{"compound": "magnesium and silicon co-doped GaN, hexagonal BN-like polymorph with planarity enforced, 8.33% and 8.33% of cation sites respectively", "system": "0 GPa, Ga₄₀Mg₄Si₄N₄₈ quasirandom supercell, single configuration", "method": "r²SCAN+rVV10", "cell volume per cation [Å^3]": 21.78, "ratio of lattice constants c/a": 1.390}
{"compound": "polar orthorhombic (Pca21) ZrO2 with Ba on 3.12% of the cation sites and compensating vacancies on 1.56% of the O sites", "system": "(111) film at -2% biaxial strain, one quasi-random Zr31BaO63 cell, lowest unconstrained path found for polarization reversal in 32 formula units", "method": "r²SCAN+rVV10", "V‡ per cation site [Å^3]": 33.65, "theoretical band gap (at the transition state) [eV]": 4.20}
{"compound": "Al-doped monoclinic ZrO₂ (P21/c) with Al on 6.25% of cation sites and charge-compensating vacancies on 1.56% of O sites", "system": "on a (111) polar-phase template at +2% epitaxial strain, in its own energetically favored orientation, one Zr₃₀Al₂O₆₃ quasirandom configuration", "method": "r²SCAN+rVV10", "cell volume per cation [Å^3]": 33.61, "half the trace of the in-plane stress tensor (tensile positive) [GPa]": -2.1}
{"compound": "cubic zinc-blende Zn₀.₆₇Mg₀.₃₃O with 16.7% of the cations substituted by Be", "system": "0 GPa, Zn₂₄Mg₁₆Be₈O₄₈ quasirandom supercell, single configuration", "method": "r²SCAN+rVV10", "cell volume per cation [Å^3]": 21.51}
{"compound": "Ce-doped polar orthorhombic (Pca2_1) ZrO₂ with Ce on 12.5% of cation sites, the dopants filling adjacent cation planes normal to the polar phase's c axis in turn", "system": "relaxed lattice, Zr₂₈Ce₄O₆₄ simulation cell", "method": "r²SCAN+rVV10", "cell volume per cation [Å^3]": 34.87, "average anion off-centring along the polar direction, relative to the fluorite sites [Å]": 0.261}
{"compound": "Ce-alloyed polar Pca2₁ HfO₂ with Ce on 6.25% of cation sites", "system": "(001) film, +3% epitaxial strain, one Hf₃₀Ce₂O₆₄ SQS supercell", "method": "r²SCAN+rVV10", "cell volume per cation [Å^3]": 35.08, "average anion off-centring along the polar direction, relative to the fluorite sites [Å]": 0.240, "half the trace of the in-plane stress tensor (tensile positive) [GPa]": 11.5}
{"compound": "Ca-doped polar orthorhombic HfO₂ (Pca2₁) with Ca on 3.12% of cation sites and charge-compensating vacancies on 1.56% of O sites", "system": "(001) film with ε_xx = ε_yy = -1% in the film plane, one Hf₃₁CaO₆₃ SQS supercell, all polar units switched together via the tetragonal phase", "method": "r²SCAN+rVV10", "V‡ per cation site [Å^3]": 32.81, "theoretical band gap (at the transition state) [eV]": 4.57}
{"compound": "Ga+Nb co-substituted Hf₀.₅Zr₀.₅O₂ with the tetragonal P42/nmc structure (cation-site fractions: 12.5% Ga, 12.5% Nb)", "system": "0 GPa, Hf₁₂Zr₁₂Ga₄Nb₄O₆₄ quasirandom supercell, single configuration", "method": "r²SCAN+rVV10", "remark": "the tetragonal cell is distorted, and is tetragonal only on average", "cell volume per cation [Å^3]": 33.23}
{"compound": "P42/nmc-phase Hf₀.₅Zr₀.₅O₂ with 3.12% Ca cation substitution, charge-compensated by vacancies on 1.56% of O sites, plus uncompensated vacancies on another 3.12% of O sites", "system": "0 GPa, Zr₁₆Hf₁₅CaO₆₁ quasirandom supercell, single configuration", "method": "r²SCAN+rVV10", "cell volume per cation [Å^3]": 33.23}
{"compound": "Pb-doped polar orthorhombic Hf₀.₅Zr₀.₅O₂ (Pca2₁) with Pb on 6.25% of cation sites and charge-compensating vacancies on 3.12% of O sites", "system": "zero external stress, single Hf₁₅Zr₁₅Pb₂O₆₂ SQS cell, lowest-lying free (unconstrained) switching path found, 32-f.u. cell", "method": "r²SCAN+rVV10", "V‡ per cation site [Å^3]": 33.50, "theoretical band gap (at the transition state) [eV]": 3.40}
{"compound": "ZrO₂:(Lu,Ta) in the polar Pca2₁ phase, on 12.5% and 12.5% of cation sites respectively", "system": "zero stress, single Zr₂₄Lu₄Ta₄O₆₄ SQS cell, homogeneous polarization switching with polar and spacer layers interchanged", "method": "r²SCAN+rVV10", "remark": "another path to the same state is lower", "V‡ per cation site [Å^3]": 36.33, "theoretical band gap (at the transition state) [eV]": 4.51}
{"compound": "centrosymmetric orthorhombic (Pbcn) Hf₀.₅Zr₀.₅O₂ with Y dopants on 12.5% and Ta dopants on 12.5% of the metal sites", "system": "0 GPa, Hf₁₂Zr₁₂Y₄Ta₄O₆₄ quasirandom supercell, single configuration", "method": "r²SCAN+rVV10", "cell volume per cation [Å^3]": 36.83}
{"compound": "wurtzite AlN with Si on 12.5% of the cation sites and compensating vacancies on 4.17% of the cation sites", "system": "stress-free, one quasi-random Al40Si6N48 cell, uniform polarization reversal through the layered hexagonal structure", "method": "r²SCAN+rVV10", "V‡ per cation site [Å^3]": 19.11, "c/a ratio at the transition state": 1.284, "theoretical band gap (at the transition state) [eV]": 3.70}
{"compound": "Fe-doped polar orthorhombic HfO₂ (Pca2₁) with Fe on 12.5% of cation sites and charge-compensating vacancies on 3.12% of O sites", "system": "zero stress, single Hf₂₈Fe₄O₆₂ SQS cell, homogeneous polarization switching with polar and spacer layers interchanged", "method": "r²SCAN+rVV10", "remark": "the band's highest image may be no saddle; an electronic state is unsure; another path to the same state is lower", "V‡ per cation site [Å^3]": 35.08, "theoretical band gap (at the transition state) [eV]": 1.94}
{"compound": "Hf₀.₅Zr₀.₅O₂:(Y,Ta) in the polar Pca2₁ phase, on 3.12% and 3.12% of cation sites respectively", "system": "0 GPa, Hf₁₅Zr₁₅YTaO₆₄ quasirandom supercell, single configuration", "method": "r²SCAN+rVV10", "cell volume per cation [Å^3]": 33.59, "average anion off-centring along the polar direction, relative to the fluorite sites [Å]": 0.287}
{"compound": "wurtzite-structure GaN containing 33.3 at.% zinc and 16.7 at.% niobium relative to total cations", "system": "fully relaxed, one Ga₂₄Zn₁₆Nb₈N₄₈ SQS, uniform switching through the layered hexagonal (P6_3/mmc) structure", "method": "r²SCAN+rVV10", "V‡ per cation site [Å^3]": 23.17, "c/a ratio at the transition state": 1.391, "theoretical band gap (at the transition state) [eV]": 1.57}
{"compound": "Y-doped polar orthorhombic ZrO₂ (Pca2₁) with Y on 6.25% of cation sites and charge-compensating vacancies on 1.56% of O sites", "system": "(111)-oriented film at +1% epitaxial strain, biaxial, one Zr₃₀Y₂O₆₃ special quasirandom structure, uniform switching through the Pbcm phase, oxygen ions passing through the cation planes", "method": "r²SCAN+rVV10", "V‡ per cation site [Å^3]": 34.08, "theoretical band gap (at the transition state) [eV]": 3.73}
{"compound": "Al-doped monoclinic Hf₀.₅Zr₀.₅O₂ (P21/c) with Al on 6.25% of cation sites and charge-compensating vacancies on 1.56% of O sites", "system": "on a (001) polar-phase template at +3% epitaxial strain, in its own energetically favored orientation, one Hf₁₅Zr₁₅Al₂O₆₃ quasirandom configuration", "method": "r²SCAN+rVV10", "cell volume per cation [Å^3]": 34.97, "half the trace of the in-plane stress tensor (tensile positive) [GPa]": 4.2}
{"compound": "halite-type Al₀.₇₅Sc₀.₂₅N with gallium replacing 33.3% of the host cations", "system": "0 GPa, Al₂₀Ga₁₆Sc₁₂N₄₈ quasirandom supercell, single configuration", "method": "r²SCAN+rVV10", "cell volume per cation [Å^3]": 18.84}
{"compound": "ZB AlN containing 16.7% zinc and 8.33% vanadium (cation basis)", "system": "0 GPa, Al₃₆Zn₈V₄N₄₈ quasirandom supercell, single configuration", "method": "r²SCAN+rVV10", "cell volume per cation [Å^3]": 21.42}
{"compound": "polar orthorhombic (Pca21) Hf0.5Zr0.5O2 with Sn on 6.25% of the cation sites and uncompensated vacancies on 1.56% of the O sites", "system": "stress-free, one quasi-random Hf15Zr15Sn2O63 cell, uniform polarization reversal through the tetragonal structure", "method": "r²SCAN+rVV10", "V‡ per cation site [Å^3]": 33.70, "theoretical band gap (at the transition state) [eV]": 3.19}
{"compound": "polar orthorhombic (Pca21) Hf₀.₅Zr₀.₅O₂", "system": "zero stress, single Hf₁₆Zr₁₆O₆₄ SQS cell, homogeneous polarization switching with polar and spacer layers interchanged", "method": "r²SCAN+rVV10", "remark": "another path to the same state is lower", "V‡ per cation site [Å^3]": 35.76, "theoretical band gap (at the transition state) [eV]": 5.22}
{"compound": "layered hexagonal (held flat) Al0.67Sc0.33N with Zn on 6.25% of the cation sites and compensating vacancies on 2.08% of the N sites", "system": "stress-free, one quasi-random Al29Sc16Zn3N47 cell", "method": "r²SCAN+rVV10", "cell volume per cation [Å^3]": 22.04, "ratio of lattice constants c/a": 1.243}
{"compound": "t-ZrO₂ (space group P42/nmc) with 12.5% Ge placed in adjacent cation planes in turn, the planes perpendicular to c of the polar phase", "system": "relaxed lattice, Zr₂₈Ge₄O₆₄ simulation cell", "method": "r²SCAN+rVV10", "cell volume per cation [Å^3]": 33.18}